First-principles data

Cs2SnBrI3 in Immm, (100) surface, 5.8 Å film
functional: HSE06 hybrid DFT
calculated band gap: 2.27 eV

Ba2 Ge1 O4 in I4/mmm, No. 139, (001) slab, 12.9 Å film
functional: HSEsol
calculated band gap: 3.30 eV